Computed values

compound & space group & case & theory & remark & result \\
\hline
Cu$_{4}$Hg$_{8}$Ga$_{3}$RhS$_{16}$ & No. 5 & - & HSEsol & - & theoretical density 6.54 g/cc; energy relative to competing phases 67 meV per atom \\
Ba$_{3}$Te$_{2}$O$_{9}$ & No. 194 & - & HSE06 & - & calculated smallest direct gap 4.54 eV \\
(01$\bar{1}$8) Zr$_{4}$C$_{3}$N surface & No. 166 & - & r2SCAN+rVV10 & - & WF 3.35 eV \\
Ti4MoIr3 & I4/mmm & (001) surface & r2SCAN & - & WF 4.08 eV \\
(0001) Hf$_{2}$CBi surface & No. 194 & - & the study of a molecule's splitting in DFT (r2SCAN, on a path from the gas that only a learned potential relaxed) & on the Hf side of (0001) & energy barrier for dissociating gaseous H$_{2}$O on the surface (r²SCAN) 0.00 eV \\
YZn$_{11}$ & No. 141 & - & r2SCAN & - & magnetization M 0.00 μB per atom \\
SnGeTe$_{2}$ & No. 160 & without spin polarization & r2SCAN+rVV10 & - & E$_{form}$ -0.15 eV atom⁻¹ \\
PbTi$_{2}$SnO$_{6}$ & No. 38 & - & r2SCAN & - & calculated smallest direct gap 1.59 eV \\
triclinic CaGe$_{2}$O$_{5}$ & - & neutral Ca vacancy ($\mathrm{V_{Ca}}$) & r2SCAN & - & change in total cell magnetization due to one vacancy 2 μB \\
Cu2AlSe3 & Cc & - & HSE06 & - & calculated bandgap energy 0.00 eV \\
monoclinic NdNbO$_{4}$ & - & - & r2SCAN & - & compression modulus 125 GPa \\
(2 1 1) Hf$_{3}$Ge surface & No. 86 & - & r2SCAN & - & specific surface energy 2.06 J/m2 \\